formula; space group; case; functional; remark; result
KGaPo2; I4/mcm; Pb substituting for Ga, 1 in 8; DFT-HSE06; -; largest local spin magnetic moment μ_spin 0.095 μ_B
(1 0 0)-oriented tetragonal SnZn2Sc2 surface; P4/mbm, no. 127; d_slab = 13.6 Å; DFT (LDA); doubtful: it includes the strain energy of another functional's geometry; surface energy γ 1.5 J m⁻²
InCu3O2; Cmce; (110) surface, 9.2 Å film; HSEsol; doubtful: it includes the strain energy of another functional's geometry; surface energy γ 0.6 J m⁻²
VCo2B4; Immm; -; DFT-HSE06; -; computed E_gap 0.0 eV
cubic Zn4ScCa; F-43m, no. 216; Hf_{Sc} center, 1 out of 4; DFT-PBEsol; -; energy of substitution 0.8 eV
AlGaTeSe4; I-4; -; DFT-HSE06; -; bulk modulus B0 17 GPa
orthorhombic CuCoCa2N2; Pmmm, no. 47; neutral V_{N} center (next to 2 Co), 24-atom host supercell, chemical potentials taken from the elemental phases; DFT-r2SCAN; doubtful; formation enthalpy 4.2 eV
triclinic MoTaZr2C4; P1, no. 1; Nb_{Ta} center, 1 out of 4; BLYP; doubtful: it includes the strain energy of another functional's geometry; energy of substitution 0.1 eV